First-principles data

Q: What does DFT-r2SCAN give for Ca5Y2O8 in Immm?
A: The density is 3.81 g/cm3, the formation energy with respect to competing phases is 97 meV atom⁻¹ and the cohesive energy is 6.10 eV per atom.

Q: What does r2SCANh give for Ca15Zn4BeO20 in P1, triclinic?
A: The cell volume per atom is 12.9 A^3/atom.

Q: What does r2SCAN+rVV10 give for a neutral Cu vacancy defect in Cs2CuVTe4 in Fddd, orthorhombic (at the Cu-rich extreme)?
A: The formation energy is 1.08 eV.

Task: estimate the r2SCAN+rVV10 result for Sc6Ge7Br14Cl18 in P1, triclinic.
Answer: cell volume per atom 29.1 A^3/atom

Q: What does DFT-r2SCAN give for yttrium monoxide in Fm-3m, cubic?
A: The cell volume per atom is 13.8 A^3/atom.

Task: estimate the DFT-r2SCAN result for V6CoSi in Pm-3.
Answer: calculated Eg 0.00 eV

Task: estimate the DFT-r2SCAN result for a (10-2)-oriented Sc2TiO5 surface in P21/c, monoclinic.
Answer: surface energy per unit area 0.98 J m-2

Q: What does DFT-r2SCAN give for a (001)-oriented ordered CdSiAs0.5P1.5 surface in C2, monoclinic?
A: The surface energy per unit area is 0.85 J m-2.

Task: estimate the r2SCAN+rVV10 result for ZnGa2Se2S2 in P-42m, tetragonal.
Answer: incompressibility 53 GPa

Task: estimate the DD-RSH-CAM with spin-orbit coupling result for CuAlTeS in Cc, monoclinic.
Answer: calculated Eg 2.90 eV

Task: estimate the DFT-r2SCAN result for Ba4Sb6O19 in Pn-3, cubic.
Answer: formation enthalpy -2.10 eV per atom

Q: What does DFT-HSE06 give for YScS3 in Pnma, orthorhombic?
A: The calculated Eg is 2.73 eV.